DFT results

HfO₂:Fe (Pca2₁, 12.5% cation-site substitution, 3.12% of O sites vacant for charge balance), stress-free, Hf₂₈Fe₄O₆₂ SQS supercell, one configuration by r2SCAN+rVV10 -> average AIM (Bader) charge of Fe 1.87 e, average AIM (Bader) charge of Hf 2.72 e, average AIM (Bader) charge of O -1.35 e
gaseous Bi(SH)3⁺, doublet, cation of: tris(sulfanyl)bismuth by ωB97X-D3(BJ) -> shortest centre–ligand Bi–S bond distance 2.433 angstrom, center-to-ligand d_max(Bi–S) 2.560 angstrom, minimum bond angle θ(S–Bi–S) 67 deg, largest S–Bi–S bond angle 96 deg